DFT results

## in-plane migration of the substitutional Nb plus Ni-site vacancy pair along the Σ3 (112)[1-10] symmetric tilt boundary of NiAl with the CsCl structure
r²SCAN results
remark: not checked against measurements
ΔE_seg (reference: same defect in bulk NiAl, negative = segregation favored): -0.87 eV